1. monoclinic HfO2, hafnium-site lanthanum next to hafnium-site tantalum, global-minimum configuration found for each charge state: DD-r²SCAN (remark: the supercell may bias an open shell's anisotropy; not checked against measurements) strain derivative of the defect formation energy, dE_f/dε, for biaxial tension in the (001) plane, q = -1, E_F at the VBM -262 meV/%, strain derivative of the defect formation energy under uniaxial tension along [100], charge state -1, Fermi level at the VBM -121 meV/%
2. vacant O site with H and F introduced, near the interface of amorphous SiO2 on amorphous InGaZnO4, distance from interface 1 into the amorphous SiO2: 0.3 Å: HISS (remark: one site in one model; a nearby site is lower; a lower state of another sort isn't counted; not checked against measurements) E_pass (H2 and F2 molecular references, < 0 if exothermic) at E_F = E_midgap of amorphous InGaZnO4 -6.12 eV, passivation reaction energy (negative if exothermic) from HF, Fermi level at mid-gap of amorphous InGaZnO4 -3.08 eV
3. rutile GeO2, germanium-site scandium, net spin moment: 1 μB for charge 0, 0 μB for charge -1: HSE06 + one-dimensional multiphonon theory (remark: from an extrapolated curve; near or past the s-wave limit, so it only shows fast capture; such values missed their lab check badly, and real capture can be far faster) σ_p (direct multiphonon, 300 K, q = -1) 3.4e-14 cm², σ_p (direct multiphonon, 150 K, q = -1) 1.9e-14 cm², σ_p (direct multiphonon, 450 K, q = -1) 5.5e-14 cm², C_p (300 K, direct multiphonon capture, defect charge q = -1 before capture) 3.5e-07 cm³/s, E_a of the hole-capture cross-section σ_p(T) around 300 K (initial charge state q = -1) 0.03 eV
4. the reaction cyclo[CCH(O)CHCHCH]* → cyclo[C(O)CCHCHCH]* + H* on Cu(111): harmonic transition-state theory on RPBE//rev-vdW-DF2 decadic logarithm of the forward rate coefficient in s⁻¹ at 200 °C 9.5, decadic logarithm of the forward rate coefficient in s⁻¹ at 300 °C 10.2, decadic logarithm of the forward rate coefficient in s⁻¹ at 400 °C 10.7, log10 of the reverse rate constant in s⁻¹ at 300 °C, per site at unit coverages 9.9
5. InGaZnO4, O primary knock-on atom (PKA), layered, Ga/Zn ordered, cell edges b < a < c, bound to 1 Ga and 3 In, 182 atoms in the cell, 0 K, PKA direction some 3° off [010] (43° from the nearest bond direction), aimed 0.2 Å wide of the O atom 3.3 Å ahead, one 15.7 eV recoil trajectory: r²SCAN molecular dynamics (remark: may be off, as a trajectory didn't conserve energy well) PKA displacement at t = 27.36 fs 2.64 Å, PKA displacement at t = 42.33 fs 3.39 Å, PKA displacement at t = 62.83 fs 4.09 Å, PKA displacement at t = 93.12 fs 4.16 Å, PKA displacement at t = 141.31 fs 3.81 Å, PKA displacement at t = 210.94 fs 3.58 Å
6. B diffusion along the Σ3 (110) twist grain boundary in bcc W: r²SCAN (remark: this method missed its lab check) E_m of interstitial B along [1-12] 2.04 eV, E_m of interstitial B along [1-1-1] 2.57 eV
7. SiH(OH)2-SiH3 + OH⁻ + N(CH3)4⁺ (aqueous Si–Si cleavage, Si cluster model), associative reaction path, 1 M etchant as a preformed complex, 3 added explicit waters: PBE0-D3(BJ)/SMD//B3LYP-D4 (remark: this method missed its lab check; the change with temperature is unreliable; rough, as its top isn't a saddle) log10 of the Eyring rate constant per bond (s⁻¹) at 80 °C and 1 M preassociated etchant 4.6
8. gas-phase dissociation Cu(nacnac)(PF3)⁻ → Cu(PF3) + nacnac⁻, nacnac: N,N'-dimethyl-2,4-pentanediiminato: ωB97M-V//ωB97X-D3(BJ) (remark: not checked against measurements) ΔE of dissociation at 0 K 2.77 eV
9. cubic rocksalt (B1) GaN with 4.17% dysprosium substitution on the cation sublattice, 0 GPa, Ga46Dy2N48 quasirandom supercell, single configuration: LDA (remark: the same calculation in r2SCAN+rVV10 missed its lab check) ΔE relative to wurtzite 806.4 meV per formula unit
10. a-InZnO (In:Zn = 1:5), In atom (bonded to 5 O; 2.72 Å from the defect) at two interstitial H from a split H2 (charge 0; as one H on metal and a hydroxyl; the metals nearest to either H are Zn at 1.6 Å, Zn at 2.4 Å, Zn at 2.5 Å, In at 2.6 Å and In at 2.7 Å): r²SCAN (remark: not checked against measurements; a learned potential made the glass; includes a lasting rearrangement of the glass; with the core hole its sign may differ) initial-state In 1s core-level shift (CLS) from the mean In binding energy in the defect-free film 0.11 eV, In 1s BE shift (initial state only, same atom, defective minus pristine) 0.27 eV
11. β-Si3N4(0001) with 6.0 NH2 and 6.0 NH per nm², etch step (*N)2SiF2 + HCl(g) → (*N)SiClF2 + *NH (HCl breaking the Si-N back bond; once the site has reacted with 1 HF; the site also has a dative bond to *NH2), 1.50 nm² cell: r²SCAN+rVV10 (remark: not checked against measurements; a proton is already shared or passed in the adsorbed state) pre-reaction adsorption energy, negative for a bound state -1.05 eV
12. CH3CH2I(a) → C2H5(a) + I(a) on the Ru(0001) surface with a preadsorbed fluorine density of 11.8 atoms/nm², periodic surface cell of 1.02 square nanometres: r²SCAN+rVV10//rev-vdW-DF2 (remark: not checked against measurements; the layer rearranges into a higher form than its reference, and a lower one may exist) Δ_rE for separately adsorbed species 0.14 eV
13. (101) face of α-cristobalite (SiO2) bearing 4.9 single silanols (≡Si–OH) per square nanometre, reaction O-Sn(NMe2)3* + H2S → O-Sn(NMe2)2(SH)* + HNMe2 (co-reactant's ligand exchange; following O-H* + Sn(NMe2)4 → O-Sn(NMe2)3* + HNMe2; the grafted Sn is bonded to one O of the surface), computational cell spanning 1.63 nm^2: transition-state theory on HSE06-D3(BJ)//r²SCAN+rVV10 (remark: r2SCAN+rVV10 missed its lab check on barriers) log10 of the reaction rate per free site (s⁻¹) from the gas phase at 1 Torr and 100 °C 5.0, log10 of the reaction rate per free site (s⁻¹) from the gas phase at 1 Torr and 200 °C 4.2, log10 of the reaction rate per free site (s⁻¹) from the gas phase at 1 Torr and 300 °C 3.7, log10 of the reaction rate per free site (s⁻¹) from the gas phase at 1 Torr and 400 °C 3.4, log₁₀(k / s⁻¹), barrier crossed from an intermediate, 100 °C 10.5, log₁₀(k / s⁻¹), barrier crossed from an intermediate, 200 °C 10.9
14. fluorinated alpha-Al2O3(0001), 15.3 F/nm², reaction Al(CH3COO)3* → Al vacancy + Al(CH3COO)3(g) at a top Al atom (originally bonded to 3 O and 3 F), in-plane supercell area: 1.37 nm2: r²SCAN+rVV10 (remark: not checked against measurements) etch product desorption energy 3.13 eV
15. reaction SiH2I2* → SiHI2* + H* on Si-terminated IrSi(011) (axes b < a < c) precovered with 5.1 F per nm², periodic surface cell of 1.57 square nanometres: r²SCAN+rVV10//rev-vdW-DF2 (remark: the same calculation in rev-vdW-DF2 missed its lab check on clean surfaces' barriers; any barrier to entering the layer is left out; the saddle is mainly another motion than the bond's breaking) saddle-point energy with respect to the gaseous reactant -0.92 eV
16. reaction Al(C2H5)2(dmap)* → Al(C2H5)(dmap)* + C2H5* on Al/Cu-terminated η2-CuAl(001) (axes b < c < a), dmap: 1-dimethylamino-2-propoxide: optB88-vdW//rev-vdW-DF2 (remark: the same calculation in rev-vdW-DF2 missed its lab check; the barrier may be too low, as DFT didn't follow the whole path; the barrier may be far too high, as the path may not begin at the reactant's lowest pose) transition-state energy relative to the adsorbed reactant 0.48 eV, saddle-point energy with respect to the gaseous reactant -1.75 eV